ZrTiAs (I4/mmm): theory against experiment

Lattice constant a. Calculations give 3.778 Å with r2SCAN meta-GGA. Measurements give 3.793 Å (La2Sb type).

Lattice constant c. Calculations give 14.86 Å with r2SCAN meta-GGA. Experiment gives 14.802 Å (La2Sb type).